At the r2SCAN+rVV10 level, anti-La2O3-type Mg$_{3}$Sb$_{2}$ shows a phonon thermal conductivity κ$_{ph}$ in the direction where it is highest, from the Boltzmann equation with r2SCAN at 300 K of 1.57 W m-1 K-1.

At the r2SCAN meta-GGA level, LaOSe [Cmce] (temperature: 300) shows a phonon thermal conductivity κ$_{ph}$ in the direction where it is highest, from the Boltzmann equation with r2SCAN at 300 K of 3.52 W m-1 K-1, a r2SCAN-BTE orientationally averaged lattice thermal conductivity at 300 K in the isotopically pure limit of 2.88 W m-1 K-1, a relative weight of four-phonon processes in the scattering of heat-conducting phonons at 300 K (r2SCAN Boltzmann transport) of 8.3 %, a phonon MFP at 50% of cumulative κ$_{L}$ at 300 K from the Boltzmann transport equation with r2SCAN of 8.0 nm, a lattice thermal conductivity along the a axis at 300 K from the Boltzmann transport equation with r2SCAN of 1.70 W m-1 K-1 and a component of the lattice thermal conductivity tensor along b at 300 K (DFT-r2SCAN, BTE) of 3.52 W m-1 K-1.

At the r2SCAN meta-GGA level, Fe$_{2}$Cr$_{3}$O$_{12}$ [P2$_{1}$/c] (temperature: 300) (remark: without scattering by spins) shows a phonon thermal conductivity κ$_{ph}$ in the direction where it is highest, from the Boltzmann equation with r2SCAN at 300 K of 1.17 W m-1 K-1, a r2SCAN-BTE orientationally averaged lattice thermal conductivity at 300 K in the isotopically pure limit of 1.11 W m-1 K-1, a lattice thermal conductivity along the a axis at 300 K from the Boltzmann transport equation with r2SCAN of 1.14 W m-1 K-1, a component of the lattice thermal conductivity tensor along b at 300 K (DFT-r2SCAN, BTE) of 1.17 W m-1 K-1 and a c-axis phonon thermal conductivity κ$_{ph}$ at T = 300 K (Boltzmann transport equation, r²SCAN meta-GGA) of 1.03 W m-1 K-1.

At the r2SCAN meta-GGA level, Li$_{3}$Be$_{3}$As$_{2}$P [Cmme] shows a phonon thermal conductivity κ$_{ph}$ in the direction where it is highest, from the Boltzmann equation with r2SCAN at 300 K of 5.92 W m-1 K-1.